formula; symmetry; functional; result
C4H4N4Cl2; P21/c; r²SCAN+rVV10; "avg. Bader charge (C) 0.94 e; avg. Bader charge (H) 0.46 e; avg. Bader charge (N) -1.29 e; avg. Bader charge (Cl) -0.23 e"
monoclinic rubidium thallium plutonium oxide Rb2Tl3PuO6; C2/m; r²SCAN+U; "avg. Bader charge (Rb) 0.84 e; avg. Bader charge (Tl) 0.68 e; avg. Bader charge (Pu) 2.69 e; avg. Bader charge (O) -1.07 e"
cubic potassium neptunium tantalum oxide K2NpTaO6; Fm-3m; r²SCAN+U; "avg. Bader charge (K) 0.84 e; avg. Bader charge (Np) 2.74 e; avg. Bader charge (Ta) 3.03 e; avg. Bader charge (O) -1.24 e"
Rb3Ho2TmO6; C2/m; r²SCAN; "avg. Bader charge (Rb) 0.81 e; avg. Bader charge (Ho) 2.12 e; avg. Bader charge (Tm) 2.14 e; avg. Bader charge (O) -1.47 e"
tetragonal Mg-Cu-Zn compound Mg2Cu5Zn; P4/mmm; r²SCAN; "avg. Bader charge (Mg) 1.59 e; avg. Bader charge (Cu) -0.60 e; avg. Bader charge (Zn) -0.19 e"
tetragonal Mn-Co-Sn compound MnCoSn4; I422; r²SCAN; "avg. Bader charge (Mn) 0.26 e; avg. Bader charge (Co) -0.31 e; avg. Bader charge (Sn) 0.01 e"
hexagonal Ba-La-Ag compound Ba2LaAg6; P6/mmm; r²SCAN; "avg. Bader charge (Ba) 1.24 e; avg. Bader charge (La) 1.53 e; avg. Bader charge (Ag) -0.67 e"
tetragonal Ta-Nb-Al compound Ta2NbAl2; P4/mbm; r²SCAN; "avg. Bader charge (Ta) -0.02 e; avg. Bader charge (Nb) 0.43 e"
trigonal Li-Zn-Al compound Li5Zn2Al2; P-3m1; r²SCAN; "avg. Bader charge (Li) 0.84 e; avg. Bader charge (Zn) -1.68 e; avg. Bader charge (Al) -0.41 e"
rhombohedral barium strontium rhenium oxide Ba2SrReO6; R-3; r²SCAN; "avg. Bader charge (Ba) 1.59 e; avg. Bader charge (Sr) 1.58 e; avg. Bader charge (Re) 2.86 e; avg. Bader charge (O) -1.27 e"
rhombohedral Rb2RhTe3O12; R-3m; r²SCAN; "avg. Bader charge (Rb) 0.91 e; avg. Bader charge (Rh) 1.76 e; avg. Bader charge (Te) 3.46 e; avg. Bader charge (O) -1.16 e"
orthorhombic holmium ruthenium silicide Ho3Ru4Si12; Cmce; r²SCAN; "avg. Bader charge (Ho) 1.65 e; avg. Bader charge (Ru) -1.14 e; avg. Bader charge (Si) -0.03 e"